DFT results

PBEsol on rescaled r2SCAN geometries run on an extra C atom in amorphous Ta50Si20N30, in one cell, at the highest saddle of the easiest endless path, with nearby atoms Si 1.89, Si 1.90, Ta 2.12, Ta 2.17, Ta 2.34 Å away, without zero-point energy (remark: not checked against measurements; a most stable site has a host atom moved to another place, and a lower one may have been missed; for H in metallic glasses such barriers are mostly above the measured ones; a learned potential made the glass) finished: diffusivity activation energy (Ea) = 2.60 eV
HSE06 on r2SCAN geometries run on GaN:Ti (P63mc, [Ti] = 2.7×10²¹ cm⁻³, 6.25% of Ga sites), periodic array of neutral dopants, at the undoped r2SCAN lattice, site symmetry m, no spin-orbit coupling (remark: not checked against measurements; another form is close in energy, and other methods may prefer it) finished: calculated mean height above the valence band edge of the majority-spin impurity band in the forbidden gap = 2.70 eV, calculated lowest energy of the dopant-induced majority-spin band in the gap, referenced to the top of the valence band = 2.56 eV, calculated majority-spin in-gap impurity band maximum above the valence band edge = 2.84 eV, in-gap impurity band filling (majority spin) = 100 %, dopant (Ti) contribution to the spin-majority defect band in the gap = 82 %, contribution of the atoms neighboring Ti to the majority-spin in-gap impurity band = 7 %
r2SCAN meta-GGA run on SiC [P63mc, hexagonal], Ge_Si at the Si core of the basal-plane 30° Shockley partial dislocation, 4H polytype, Burgers vector 1/3⟨1-100⟩, line along ⟨11-20⟩, glide plane (0001), core structure: glide set, with its core atoms paired along the line, one defect per 12.3 Å of line (remark: this method missed its lab check in Si) finished: Eb to the dislocation (q = 0, Eb > 0 attractive) = 0.16 eV
HSE06 hybrid DFT run on antiferrodistortive SrTiO3, Co_Ti defect, charge 0, spin 1/2, about C1 symmetry, nucleus: O with 1 Co at 1.83 Å, 1 Ti at 2.13 Å and 4 Sr at 2.63 to 2.79 Å, 1.83 Å from the atom with the most spin (remark: some of the distortion may be the host's own) finished: p-orbital spin population in the atom's PAW sphere = 0.019 electrons
optB86b-vdW on r2SCAN geometries run on RuAl [Pm-3m, cubic], Zr diffusing by the vacancy mechanism, starting from Zr on Ru's site and a vacancy of Ru, whose lowest pair has Zr moved to Al's site (remark: not checked against measurements; the host rearranges differently round the pair and the lone vacancy) finished: solute–vacancy binding energy (positive = attractive) = 0.35 eV
PBEsol ΔSCF on r2SCAN+rVV10 geometries run on clean TiN(100) slab, surface Ti atom (bonded to 5 N, and to C of the adsorbate; 0.1 Å above the adsorbate-free surface's top heavy atom) beside the adsorbed product of the step AlMe3 → AlMe2* + Me*, coverage 0.86 per nm² (remark: its lab check passed, but had no case like this; the program warned about the relaxation's electronic state; its calibration, in a metal, may not carry over; the product may have lower forms) finished: Ti 2p3/2 BE (vs. EF, one-point calibration to experiment) = 455.00 eV
LAK on r2SCAN geometries run on amorphous Ga-Zn-O with Ga:Zn = 1:5, Zn atom (bonded to 4 O; 3.82 Å from the defect) at an O vacancy holding one H (charge -1; as H on metal; the missing O was bonded to 4 Zn; nearest metals Zn at 1.6 Å, Zn at 1.8 Å, Zn at 1.8 Å, Zn at 2.5 Å and Zn at 3.4 Å) (remark: such values missed their lab check; a learned potential made the glass; metals trap two of the electrons, and in HSE06 such forms are almost never as stable as charge +1) finished: C_Q(⁶⁷Zn) = -14.7 MHz
PBEsol ΔSCF on r2SCAN+rVV10 geometries run on bare Ge(100), with buckled dimers (p(2×2)), C atom (bonded to 3 H and N; one of 8 alike) of intact adsorbed Sn(NMe2)4, coverage 0.78 per nm² (remark: not checked against measurements; at best metastable, as a reacted form is lower; less sure, as electrons probably drifted into a level that the hole pulls down) finished: shift in C 1s binding energy from that of C bonded to 3 H and N in tetrakis(dimethylamido)tin(IV) vapour = 0.02 eV